B2O3 (P32, No. 145); r2SCAN+rVV10; lowest Γ-point optical vibrational wavenumber: 49 cm⁻¹; top of the phonon spectrum at Γ with the LO–TO correction applied: 1575 cm⁻¹
TeO2 (P21/c, No. 14); r2SCAN+rVV10; lowest Γ-point optical vibrational wavenumber: 62 cm⁻¹; top of the phonon spectrum at Γ with the LO–TO correction applied: 778 cm⁻¹; minimum principal static dielectric constant εs,min: 7.02